Calculated properties

Within r2SCAN meta-GGA, the Co-Au-In compound CoAu3In4 in No. 164 is found to have a crystallographic density Dx of 10.98 g/cc, a ⟨dNN⟩ of 2.677 Å, a unit-cell parameter a of 4.250 Å, a unit-cell parameter c of 10.72 Å and a mean first-shell distance at the In site of 2.882 Å.